DFT results

When the sodium–vacancy complex (Na_Zn–V_O) in wurtzite zinc oxide (q = +1, point group C1, approximately Cs) is calculated with HSE06 at r2SCAN's lattice, the mean separation of the defect's sodium atom from 3 neighbouring oxygen atoms is 2.167 angstrom.